Calculated properties

permingeatite (Cu3SbSe4), substitutional magnesium impurity at the antimony site (MgSb), 1 out of 4 by HSE12 -> DOS near E_F (about ±0.4 eV) 0.305 states/eV per atom